Simulation summary

## ThSi2 (I41/amd), (105) surface
r²SCAN results
E_vac − E_F: 3.58 eV